Calculated properties

IrC3O3Cl in Pma2
functional: HSE06
computed least direct gap: 1.46 eV

X1-Nd2SiO5
functional: HSE06
remark: 4f levels left out
computed least direct gap: 6.44 eV

CaGe(BF4)Cl3 in R-3
functional: HSE06
computed least direct gap: 5.11 eV

LaGd4Y3O8Te2F4 in P4mm
functional: HSE06
computed least direct gap: 2.43 eV

BiCd2SbI4 in P2/m
functional: HSE06
computed least direct gap: 1.12 eV

KCaVO4 in Pna2_1
functional: HSE06
computed least direct gap: 5.61 eV
density: 2.39 g/cm³
energy above competing phases: 32 meV/atom

LiB6C in Amm2
functional: HSE06
computed least direct gap: 2.45 eV
density: 2.31 g/cm³
energy above competing phases: 76 meV/atom

Ca3SiO4Br2 in P-1
functional: HSE06
computed least direct gap: 5.85 eV
computed band gap with spin-orbit coupling: 5.79 eV

Ti3GeO8 in C222
functional: HSE06
computed least direct gap: 4.07 eV
density: 4.29 g/cm³
energy above competing phases: 27 meV/atom

CaAlO(BO3) in P6_3
functional: HSE06
computed least direct gap: 6.05 eV

ordered Hg0.5Cd0.5Te in P-4m2
functional: HSE06
computed least direct gap: 0.72 eV

SrGe7N10 in Pc
functional: HSE06
computed least direct gap: 3.85 eV
computed band gap with spin-orbit coupling: 3.71 eV
density: 4.87 g/cm³
energy above competing phases: 33 meV/atom

GaSeCl in Pnnm
functional: r2SCAN
computed least direct gap: 3.16 eV

BiSiBO5 in P3_1
functional: HSE06
computed least direct gap: 5.43 eV

Li2Ca11Si4S14 in P-3m1
functional: HSE06
computed least direct gap: 1.63 eV

MgIn3SnP5 in C2221
functional: HSE06
computed least direct gap: 1.68 eV